Computed values

r²SCAN+rVV10 gives a free-standing 2D crystal of Sn$_2$SeTe [P2$_1$/m, monoclinic] (1-layer slab) a formation energy of -0.22 eV/atom.
PBEsol predicts that a neutral interstitial boron atom (B$_{\mathrm{i}}$) in LaYCu$_2$Sb$_4$ [P4mm, tetragonal] (32 atoms/cell) has a DOS near E$_F$ (about ±0.4 eV) of 0.262 states/eV per atom.
EAM (force field) gives NiAg [P4/mmm, tetragonal] a volume of 14.5 Å3/atom.
PBE gives NbC (niobium monocarbide) [I4/mmm, tetragonal] (with +1.6% equibiaxial strain applied parallel to (001)) an a-axis lattice constant of 3.221 Å and a unit-cell edge length c of 4.453 Å.